DFT results

ordered BiSbSe1.5Te1.5 (Pm), two-dimensional structure, 2-layer stack by PBE+D3(BJ) → energy of cleavage 0.5 J/m2
1T-tantalum(IV) sulfide, two-dimensional structure, 2-layer stack by r2SCAN+D3(BJ) → energy of cleavage 0.5 J/m2
ZnMnPCl (R3m), two-dimensional structure, 1-layer by PBE+D3(BJ) (remark: not the ground state) → energy of cleavage 0.3 J/m2
boron arsenide (P63/mmc), two-dimensional structure, 2-layer stack by rev-vdW-DF2 → energy of cleavage 0.3 J/m2
indium(III) antimonide (P4/nmm), two-dimensional structure, 1-layer by PBE+D3(BJ) → energy of cleavage 0.8 J/m2
thallium(I) fluoride-I, two-dimensional structure, 4-layer stack by rev-vdW-DF2 → energy of cleavage 0.2 J/m2
SnVS3Se (Cm), two-dimensional structure, 1-layer by PBE+D3(BJ) → energy of cleavage 0.4 J/m2
WSSe (Imm2), sheet, 2 layers by PET-OMAD-S+D3(BJ) (machine-learned potential) → energy of cleavage 1.0 J/m2
ordered In0.5Ga0.5Se (Pmn21), two-dimensional structure, 2-layer stack by PBE+D3(BJ) → energy of cleavage 0.3 J/m2
BiSbSeTe2 (C2/m), sheet, 1 layer by PBE+D3(BJ) → energy of cleavage 0.4 J/m2
Fe2SSe (P4mm), sheet, 4 layers by rev-vdW-DF2 (remark: doubtful) → energy of cleavage 0.4 J/m2
alpha-titanium nitride bromide (Pmmn), two-dimensional structure, 2-layer stack by vdW-DF-C09 → energy of cleavage 0.4 J/m2
CdTeMoO6 (P-421m), two-dimensional structure, 2-layer stack by PBE+D3(BJ) → energy of cleavage 0.5 J/m2
TiZrHfSe6 (P312), two-dimensional structure, 1-layer by PBE+D3(BJ) → energy of cleavage 0.5 J/m2
Bi4Sb2Te9 (C2/m), two-dimensional structure, 1-layer by PBE+D3(BJ) → energy of cleavage 0.4 J/m2
GaS (R3m), sheet, 1 layer by PET-MAD-S 1.6+D3(BJ) (machine-learned potential) → energy of cleavage 0.3 J/m2
vanadium tetrafluoride (P21/c), two-dimensional structure, 1-layer by r2SCAN+D3(BJ) → energy of cleavage 0.2 J/m2
ordered Sn0.75Ge0.25Se2 (P2/m), two-dimensional structure, 2-layer stack by PBE+D3(BJ) → energy of cleavage 0.4 J/m2
ordered GaTe0.5Se0.5 (R3m), two-dimensional structure, 4-layer stack by PET-OMat-S+D3(BJ) (machine-learned potential) → energy of cleavage 0.3 J/m2
3R-MoSSe (R3m), sheet, 4 layers by PET-MAD-S 1.6+D3(BJ) (machine-learned potential) → energy of cleavage 0.5 J/m2
indium monosulfide (P-6m2), two-dimensional structure, 1-layer by MACE-MPA-0+D3(BJ) (machine-learned potential) → energy of cleavage 0.3 J/m2
ZrSiTe (P4/nmm), sheet, 2 layers by DFT (LDA) → energy of cleavage 0.4 J/m2
LaYTe6 (Amm2), sheet, 2 layers by DFT (LDA) (remark: doubtful) → energy of cleavage 0.1 J/m2
WReS4 (Pm), two-dimensional structure, 2-layer stack by PBE+D3(BJ) → energy of cleavage 0.6 J/m2